Computed values

According to G0W0@ωB97X-D3(BJ)//ωB97X-D3(BJ), gaseous InH2(NiPr2) (name: (diisopropylamido)dihydridoindium) (remark: not checked against measurements) has a binding energy of occupied level 2 (counted from the highest, with levels of like energy grouped) of 10.2 eV, a binding energy of occupied level 3 (counted from the highest, with levels of like energy grouped) of 10.5 eV, a binding energy of occupied level 4 (counted from the highest, with levels of like energy grouped) of 11.7 eV, a binding energy of occupied level 5 (counted from the highest, with levels of like energy grouped) of 12.0 eV, a binding energy of occupied level 6 (counted from the highest, with levels of like energy grouped) of 12.5 eV and a binding energy of occupied level 7 (counted from the highest, with levels of like energy grouped) of 12.7 eV.